With r2SCAN+rVV10, we obtain for the reaction Si-C + H2O → Si-OH + H-C of one molecule with one Si-C bond in hydrogenated amorphous silicon carbonitride (SiCN:H) with 21% H (modelled as Si46N32C26H28) (at one 1.92 Å bond picked for a low transition state, with the attacked Si bonded to 2 N and 2 C, and the leaving C to 1 H and 3 Si at angles of 84°, 111° and 113° to the bond, with the molecule beside it, before it reacts) (remark: the glass is a bond-switching model) a leaving-group distance d(Si–C_lg) at the attacked Si of 1.98 Å, a Si–O distance (attacked atom to the molecule's O) of 1.87 Å, a distance between the attacking molecule's oxygen and the transferring hydrogen of 1.05 Å and a distance between the leaving-group carbon and the transferring hydrogen of 2.63 Å.

Calculations on the reaction Si-CH3 + NH3 → Si-NH2 + CH4 of one molecule with one Si-CH3 bond in hydrogenated amorphous silicon carbonitride (SiCN:H) with 39% H (modelled as Si36N22C28H54) (at one 1.85 Å bond picked for a low product, with the attacked Si bonded to 2 N and 2 C, and the leaving C to 3 H and 1 Si at angles of 108°, 110° and 114° to the bond, with the molecule beside it, before it reacts) with r2SCAN+rVV10 (remark: the glass is a bond-switching model) yield a leaving-group distance d(Si–C_lg) at the attacked Si of 1.85 Å, a Si–N distance (attacked atom to the molecule's N) of 5.41 Å, a distance between the attacking molecule's nitrogen and the transferring hydrogen of 1.02 Å and a distance between the leaving-group carbon and the transferring hydrogen of 3.57 Å.

With r2SCAN+rVV10, we obtain for the reaction Si-CH3 + H2 → Si-H + CH4 of one molecule with one Si-CH3 bond in porous organosilicate glass (SiCOH) with two methyl groups to three Si (modelled as Si27C18O45H54) (at one 1.83 Å bond picked for a low product, with the attacked Si bonded to 3 O and 1 C, and the leaving C to 3 H and 1 Si at angles of 110°, 110° and 111° to the bond, with the molecule beside it, before it reacts) (remark: the glass is a bond-switching model) a leaving-group distance d(Si–C_lg) at the attacked Si of 1.83 Å, a distance between the attacked Si and the attacking H of the molecule of 3.86 Å, a distance d(H–H) between the molecule's attacking atom and the atom being transferred of 0.74 Å and a distance between the leaving-group carbon and the transferring hydrogen of 4.09 Å.

Calculations on the reaction Si-C + NH3 → Si-NH2 + H-C of one molecule with one Si-C bond in a-SiC:H with 42 at.% H (modeled as Si₄₀C₄₄H₆₀) (at one 1.92 Å bond picked for a low transition state, with the attacked Si bonded to 1 H and 3 C, and the leaving C to 4 Si at angles of 82°, 110° and 130° to the bond, in the product) with r2SCAN+rVV10 (remark: the glass is a bond-switching model; the molecule falls apart with no barrier) yield a leaving-group distance d(Si–C_lg) at the attacked Si of 3.23 Å, a Si–N distance (attacked atom to the molecule's N) of 1.74 Å, a distance between the attacking molecule's nitrogen and the transferring hydrogen of 1.95 Å and a distance between the leaving-group carbon and the transferring hydrogen of 1.10 Å.